(11-21) Ta2Fe3Ge surface [P63/mmc] by DFT (r2SCAN) => surface energy σ 2.60 J/m^2
Cd(OH)Br [P63mc], (10-11) surface by r2SCAN+rVV10 => surface energy σ 0.45 J/m^2
(01-15) Sr3Sc4O9 surface [R3] by DFT (r2SCAN) => surface energy σ 1.28 J/m^2
(001) ZrTi2N4 surface [Cmcm] by DFT (r2SCAN) => surface energy σ 1.67 J/m^2
SrLaMgTaO6 [P21], (100) surface by DFT (r2SCAN) => surface energy σ 1.38 J/m^2
Zr3Si2 [P4/mbm], (211) surface by DFT (r2SCAN) => surface energy σ 1.98 J/m^2
(101) Pd6Si surface [Cmcm] by DFT (r2SCAN) => surface energy σ 1.59 J/m^2
(20-21) α-manganese arsenide surface by DFT (r2SCAN) => surface energy σ 1.19 J/m^2